First-principles data

| Compound | Space group | Theory | Remark | Ratio of bulk modulus to shear modulus | Longitudinal sound velocity vL [km s⁻¹] | Shear-wave speed cs [km s⁻¹] | Mean sound speed [km s⁻¹] | θD [K] | Theoretical minimum κL [W/mK] |
|---|---|---|---|---|---|---|---|---|---|
| triclinic C4H4O2 | P-1 | r²SCAN+rVV10 | - | 2.38 | 3.78 | 1.96 | 2.20 | 308 | 0.95 |
| monoclinic Mn3Ga4 | C2/m | DFT-r2SCAN | - | 1.43 | 4.71 | 2.83 | 3.13 | 377 | 0.94 |
| monoclinic La4SnBi2Se | P2/m | r²SCAN+rVV10 | metallic, and in good metals electrons carry most of the heat | 1.78 | 3.68 | 2.08 | 2.32 | 212 | 0.41 |
| trigonal SrPtWO6 | P312 | DFT-r2SCAN | - | 2.53 | 4.64 | 2.36 | 2.64 | 326 | 0.89 |
| tetragonal YMgBi2 | P4/nmm | r²SCAN+rVV10 | metallic, and in good metals electrons carry most of the heat | 1.97 | 3.34 | 1.84 | 2.05 | 202 | 0.43 |
| monoclinic Hf2ZrNi2Pt2As4 | Pm | DFT-r2SCAN | metallic, and in good metals electrons carry most of the heat | 2.35 | 4.44 | 2.31 | 2.59 | 300 | 0.76 |
| hexagonal PrPdHg | P-62m | DFT-r2SCAN | metallic, and in good metals electrons carry most of the heat | 3.19 | 3.40 | 1.60 | 1.80 | 188 | 0.45 |
| monoclinic AgCuIn2Te2Se2 | C2 | r²SCAN+rVV10 | - | 3.13 | 3.58 | 1.69 | 1.91 | 185 | 0.41 |
| tetragonal CaZnSn2 | P4/mmm | DFT-r2SCAN | metallic, and in good metals electrons carry most of the heat | 2.49 | 3.57 | 1.83 | 2.05 | 212 | 0.49 |
| Pd5Cu6Au | Cmmm | DFT-r2SCAN | metallic, and in good metals electrons carry most of the heat | 3.35 | 4.58 | 2.12 | 2.39 | 299 | 0.87 |
| orthorhombic Y3AgGa | Cmcm | DFT-r2SCAN | metallic, and in good metals electrons carry most of the heat | 1.93 | 4.24 | 2.35 | 2.62 | 264 | 0.57 |
| orthorhombic Mg3Ti2O7 | Cmc21 | DFT-r2SCAN | - | 1.91 | 8.66 | 4.81 | 5.36 | 738 | 2.2 |